Computed values

A complex of Li substituting for Ga and O substituting for N in wurtzite gallium nitride (total spin moment of 1 μB in the 0 charge state and 0 μB in the -1 charge state) was studied in DD-r²SCAN + one-dimensional multiphonon theory with HSE06 coupling (remark: from an extrapolated curve; near or past the s-wave limit, so it only shows fast capture; such values missed their lab check badly, and real capture can be far faster), where its direct multiphonon capture cross-section at 300 K (hole capture at charge -1) equals 1.4e-14 cm². Within HSE06 + one-dimensional multiphonon theory, Pd substituting for Al in wurtzite aluminum nitride (No. 186) (total spin moment of 2 μB in the +1 charge state and 3 μB in the 0 charge state) (remark: such values missed their lab check badly, and real capture can be far faster) is found to have a direct multiphonon capture cross-section at 300 K (hole capture at charge 0) of 2.6e-15 cm², a direct multiphonon capture cross-section at 150 K (hole capture at charge 0) of 2.6e-15 cm², a direct multiphonon capture cross-section at 450 K (hole capture at charge 0) of 3.1e-15 cm², a direct multiphonon capture coefficient at 300 K (hole capture at charge 0) of 2.4e-08 cm³/s and an activation energy of the capture cross-section near 300 K (hole capture at charge 0) of 0.01 eV. Within HSE06 + one-dimensional multiphonon theory, a complex of Sc substituting for Si and vanadium substituting for Si in 4H-silicon carbide (Si(k) and Si(k) sites, total magnetization 1 μ_B (q = -1) and 2 μ_B (q = -2)) (remark: the pair isn't bound at some charges; such values missed their lab check badly, and real capture can be far faster) is found to have a direct multiphonon capture cross-section at 300 K (electron capture at charge -1) of 7e-18 cm², a direct multiphonon capture cross-section at 150 K (electron capture at charge -1) of 2.1e-18 cm², a direct multiphonon capture cross-section at 450 K (electron capture at charge -1) of 1.1e-17 cm², a direct multiphonon capture coefficient at 300 K (electron capture at charge -1) of 1.4e-10 cm³/s and an activation energy of the capture cross-section near 300 K (electron capture at charge -1) of 0.04 eV. Within DD-r²SCAN + one-dimensional multiphonon theory with HSE06 coupling, a complex of B substituting for Si and a vacancy on the N sublattice in β-silicon nitride (3-fold Si-coordinated N site, mean distance 1.73 Å, total magnetic moment 1 μB for q = +1 and 0 μB for q = 0) (remark: one charge is never the lowest (negative U); such values missed their lab check badly, and real capture can be far faster) is found to have a direct multiphonon capture cross-section at 300 K (hole capture at charge 0) of 7.7e-16 cm². Within DD-r²SCAN + one-dimensional multiphonon theory with HSE06 coupling, a vacancy on the O sublattice in theta-alumina (3-fold Al-coordinated O site, mean distance 1.83 Å, total magnetic moment 0 μB for q = +2 and 1 μB for q = +1) (remark: one charge is never the lowest (negative U); one vibration describes it poorly; depends on where the coupling is taken; such values missed their lab check badly, and real capture can be far faster) is found to have a direct multiphonon capture cross-section at 300 K (electron capture at charge +2) of 6e-18 cm². Al on Si's site next to B on Si's site in diamond cubic Si (Fd-3m) (net spin 1 μB at charge -1 and 0 μB at charge -2) was studied in DD-r²SCAN + one-dimensional multiphonon theory with HSE06 coupling (remark: the pair isn't bound at some charges; other routes probably dominate; such values missed their lab check badly, and real capture can be far faster), where its direct multiphonon capture cross-section at 300 K (electron capture at charge -1) equals 1.1e-20 cm². Ca substituting for Sn in rutile tin dioxide (No. 136) (total spin moment of 1 μB in the -1 charge state and 0 μB in the -2 charge state) was studied in HSE06 + one-dimensional multiphonon theory (remark: the carrier changes its orbital on the way; from an extrapolated curve; near or past the s-wave limit, so it only shows fast capture; such values missed their lab check badly, and real capture can be far faster), where its direct multiphonon capture cross-section at 300 K (hole capture at charge -2) equals 2.3e-12 cm², its direct multiphonon capture cross-section at 150 K (hole capture at charge -2) equals 5.3e-12 cm², its direct multiphonon capture cross-section at 450 K (hole capture at charge -2) equals 1.4e-12 cm², its direct multiphonon capture coefficient at 300 K (hole capture at charge -2) equals 2.3e-05 cm³/s and its activation energy of the capture cross-section near 300 K (hole capture at charge -2) equals -0.03 eV.